{"formula": "SiSn", "sg": "R-3m", "xc": "PBEsol", "lowest zone-center optical phonon frequency (negative if imaginary) [cm^-1]": 50.74}
{"formula": "L12 Ni₃Pt", "sg": "Pm3̄m, #221", "xc": "MACE-MPA-0 (machine-learned potential)", "compression modulus [GPa]": 213}
{"formula": "tetragonal Zr₂GeSiS₂", "sg": "P4̄m2, #115", "case": "+1.6% biaxial strain in the (001) plane, other dimensions held", "xc": "PET-OMat-S (machine-learned potential)", "lowest zone-center optical phonon frequency (negative if imaginary) [cm^-1]": 122.0}
{"formula": "monoclinic AuAg₂Cu₂In₇", "sg": "P2, #3", "case": "at 4 GPa", "xc": "r2SCAN", "longest Au bond length in the first coordination shell [Å]": 3.579, "volumetric strain [%]": -4.832}